Compound & Theory & Remark & log10 of the forward rate constant in s⁻¹ at 200 °C, per site at unit coverages & log10 of the forward rate constant in s⁻¹ at 300 °C, per site at unit coverages & log10 of the forward rate constant in s⁻¹ at 400 °C, per site at unit coverages & log₁₀(k_−1/s⁻¹), reverse step, per site with θ = 1 for each reacting adsorbate, T = 300 °C \\
\hline
reaction RuCp2* + H* → Ru(Cp)* + CpH* on Ru(10-15) & harmonic transition-state theory on RPBE//rev-vdW-DF2 & only an estimate, as no saddle converged & 1.3 & 3.5 & 5.0 & -10.4 \\
step in which adsorbed Mo(CH2CHCH2)4 and adsorbed O react to give adsorbed Mo(CH2CHCH2)3(CH2CHCH) and adsorbed OH on Mo(110) & harmonic transition-state theory on RPBE//rev-vdW-DF2 & - & -3.8 & -1.1 & 0.9 & -18.5 \\